First-principles data

With r²SCAN, we obtain for the (Ge_In–N_O) defect complex in bixbyite indium oxide (charge +3, C1 symmetry, local vibrational mode: the 2nd highest of 2, mainly a stretch of Ge-N) (remark: its lab check passed, but had no case like this) an isotope shift of the harmonic wavenumber (¹⁵N in place of ¹⁴N at the defect's N) of -17.7 cm-1. With r²SCAN, we obtain for C on Si's site next to C on Si's site in 3C-SiC [F-43m] (3C polytype, charge +2, Cs symmetry, local vibrational mode: the 3rd highest of 6) (remark: the structure may be metastable in r2SCAN; may lie within the host's longitudinal optical band) an isotope shift of the harmonic wavenumber (¹³C in place of ¹²C at both of the defect's C) of -20.0 cm-1.